Calculated properties

HSE gives an O vacancy with added H near the interface of SiO2 on the polar faces of 4H-SiC (model 3) (0.8 Å into the amorphous SiO2 from interface 1, the Si face (0001) of 4H-SiC against SiO2) (remark: one site in one model; its depth differs with its charge; this method missed its lab check) a (+1/0) charge transition level above the VBM of 4H-SiC of 1.87 eV and a (0/-1) charge transition level above the VBM of 4H-SiC of 2.84 eV.